A surface O atom (bonded to H and Si, and to Al of the adsorbate; level with the adsorbate-free surface's top heavy atom) beside intact adsorbed AlMe on (101)-oriented α-cristobalite SiO<sub>2</sub> with a single-silanol surface concentration of 4.9 × 10¹⁴ cm⁻² (at a coverage of 0.61/nm²) was studied in r2SCAN on r2SCAN+rVV10 geometries, where its net Bader charge of the oxygen atom in the ground state equals -1.50 e and its q<sub>Bader</sub>(O) with the core hole (hole charge included) equals -0.97 e.
Within r²SCAN, Hf-site Ta (Ta<sub>Hf</sub>) in monoclinic HfO<sub>2</sub> (charge +1, atom: O with 1 Ta at 1.94 Å and 2 Hf at 2.12 to 2.20 Å, 1.9 Å from the defect) is found to have a net Bader charge on O in the ground state of -1.25 e and a Δq<sub>Bader</sub>(O) relative to the pristine bulk of 0.04 e.
Within r²SCAN, Ru at an interstitial site (Ru<sub>i</sub>) in α-Al<sub>2</sub>O<sub>3</sub> (defect charge of -2) is found to have a net Bader charge of one oxygen atom located 3.1 Å from the center of the defect, for the higher-valued of 2 kinds of site there of -1.62 e and a q<sub>Bader</sub>(Al) for one atom 3.6 Å from the defect center of 2.50 e.